CH3COOH/TiC(100) (clean surface), coverage 0.82 × 10¹⁴ cm⁻², molecular state by r²SCAN+rVV10 → min. d(O–Ti), adsorbate O to surface Ti 2.18 angstrom, largest Δr(O–H) upon adsorption 0.062 angstrom, largest Δr(C–O) upon adsorption -0.047 angstrom, largest Δr(C–H) upon adsorption -0.005 angstrom